First-principles data

CsH₃P₂O₆ [P1̄, no. 2], (010) surface plane, outermost layer H (out of CsH), subsurface a half layer of H₂O₂ and O, from the bulk band edges by HSE06 -> CBM depth below vacuum 1.10 eV
YIn(BO₃)₂ [R3̄, no. 148], (0001) surface plane, outermost layer a half layer of In, subsurface BO₃, from the bulk band edges by r2SCAN -> CBM depth below vacuum 1.88 eV
CaSnO3 [Imma], (110) surface, ending in half a plane of CaO over O, from the bulk band edges by HSE06 -> CBM depth below vacuum 3.51 eV
BaGa₂SiS₆ [P1, no. 1], (010) surface plane, outermost layer S, subsurface Ba, from the bulk band edges by r2SCAN -> CBM depth below vacuum 2.55 eV
KSn₂Cl₅ [I4/mcm, no. 140], (101) surface plane, outermost layer a half layer of Cl, subsurface Cl and Sn, from the bulk band edges by HSE06 -> CBM depth below vacuum 3.17 eV
ZnAl4O7 [C2/c], (201) surface, ending in Al over O, Al and 2 O, from the bulk band edges by r2SCAN -> CBM depth below vacuum 2.88 eV
Ge₅TeSe₄ [C2/m, no. 12], (312̄) surface plane, outermost layer Ge₅TeSe₄, subsurface Ge₅TeSe₄, from the bulk band edges by HSE06 -> CBM depth below vacuum 3.68 eV
Ca2Mn3O8 [C2/m], (100) surface, ending in Ca over 4 O, from the bulk band edges by r2SCAN+U -> CBM depth below vacuum 1.09 eV
AgInW₂O₈ [P2/c, no. 13], (010) surface plane, outermost layer 4 O, subsurface AgIn, from the bulk band edges by HSE06 -> CBM depth below vacuum 3.56 eV
CuSb₆O₈(SO₄)₂ [P1̄, no. 2], (011̄) surface plane, outermost layer O, subsurface OS, from the bulk band edges by r2SCAN+rVV10 -> CBM depth below vacuum 5.83 eV
NaLaTiO4 [P4/nmm], (100) surface, ending in NaLaTiO4 over NaLaTiO4, from the bulk band edges by r2SCAN -> CBM depth below vacuum 2.05 eV
Be₂SnSiAs₄ [I4̄, no. 82], (110) surface plane, outermost layer BeSnAs₂, subsurface As, from the bulk band edges by r2SCAN -> CBM depth below vacuum 4.14 eV